DFT (PBEsol) run on tetragonal vanadium pentoxide (V2O5) (#139), in the Ta2O5 lattice finished: total magnetic moment per atom = 0.00 Bohr magnetons per atom
DFT (PBEsol) run on HfVSe4, free-standing 2D crystal, in the HfVS4 lattice finished: total magnetic moment per atom = 0.14 Bohr magnetons per atom